DFT results

According to PET-OMAD-S (machine-learned potential), Y₂ScZn in P4mm, tetragonal has a lowest ω_opt(Γ) (< 0 if imaginary) of 101.0 cm-1.

At the PBEsol level, Tl2SeBr6 in I4/m shows a lowest ω_opt(Γ) (< 0 if imaginary) of 20.84 cm-1.

According to PET-OMAD-S (machine-learned potential), RbSnInCl₆ in P312, trigonal has a lowest ω_opt(Γ) (< 0 if imaginary) of -31.61 cm-1.

According to PET-MAD-S 1.6 (machine-learned potential), ScPtAgIn in F-43m has a lowest ω_opt(Γ) (< 0 if imaginary) of 81.31 cm-1.

According to LDA, SrAuAg₂ in R3m, rhombohedral has a lowest ω_opt(Γ) (< 0 if imaginary) of 57.76 cm-1.

According to PBEsol, KTlAu2Te2 in P-3m1 has a lowest ω_opt(Γ) (< 0 if imaginary) of 29.43 cm-1.

According to PBEsol, ScRhCu₂ in I4/mmm, tetragonal has a lowest ω_opt(Γ) (< 0 if imaginary) of 151.3 cm-1.

At the PET-OMat-S (machine-learned potential) level, LaIr₂GaGe in P4/nmm, tetragonal shows a lowest ω_opt(Γ) (< 0 if imaginary) of 47.00 cm-1.